We ran r²SCAN+rVV10 on cubic MnSe(100) on cubic Ge(100) and found that its interface separation energy is 0.997 J m⁻², its minimum distance across the interface d_min is 2.63 angstrom and its interface dipole Δ is -0.682 eV.